| compound | symmetry | functional | result |
|---|---|---|---|
| Y2(SeO4)3 | Pbcn | hybrid DFT (HSE06) | V/N 18.3 Å3/atom |
| Bi6PuO12 | R-3, #148 | DFT (r2SCAN) | bulk modulus K 61 GPa |